Calculated properties

compound, case, method, remark, result
Si(111) with one H bonded to every outermost Si atom, "etch step (*Si)SiBr3 + Br(g) → *Si• + SiBr4(g) (Br• breaking the last Si-Si back bond; once the site has reacted with 2 HBr), 1.15 nm² cell", HSE06-D3(BJ)//r2SCAN+rVV10 with a CCSD(T) cluster correction, not checked against measurements; without the halogen atom's spin-orbit coupling, "adsorption energy of the reactant in the initial state, negative when bound -0.17 eV"
4H-SiC(0001) surface with each topmost Si atom terminated by one H atom, "etch step (*C)3Si• + CHF3(g) → (*C)3SiF + CHF2(g) (the dangling bond taking F from CHF3), 0.98 nm² cell", HSE06-D3(BJ)//r2SCAN+rVV10 with a CCSD(T) cluster correction, not checked against measurements; on the hexagonally stacked one of this polytype's two terraces, energy of adsorption before reaction (negative = favourable) -0.13 eV; ΣE(isolated products) − ΣE(isolated reactants) -1.24 eV; reaction energy from separated reactants to adsorbed products -1.38 eV; desorption energy E_des of the volatile product 0.13 eV